compound, functional, shortest bond from adsorbate C to surface Ru [Å], shortest bond from adsorbate H to surface Ru [Å], longest C-C bond length within the adsorbate [Å], C-H bond length within the adsorbate [Å]
CH3CH2CH2C on Ru(10-15), rev-vdW-DF2, 2.13, 2.02, 1.53, 1.14